Compound  System  Method  O height above the topmost atoms of the clean surface [angstrom]  d_min(O–Si) [angstrom]  d_min(O–Ni) [angstrom]  d(O–O) to the nearest other atom of the adlayer [angstrom]  O Bader charge [e]
saddle-point configuration for an inward O hop at the (Ni,Si)-terminated NiSi(010) surface  axes b < a < c, the most weakly bound atom of an adsorbed layer of 10.4 O atoms/nm² (6 per cell), with the others left on the surface, between its most stable site up to 2.15 Å deep and that 2.15 to 4.3 Å deep  rev-vdW-DF2  -1.98  1.68  1.88  3.26  -1.36